First-principles data

As₂Te₂Se in R-3m, rhombohedral, (0001) facet
functional: r2SCAN+rVV10
ionization potential: 4.98 eV

CuAlS₂ in Pmc2₁, orthorhombic, (010) facet
functional: r2SCAN meta-GGA
ionization potential: 5.14 eV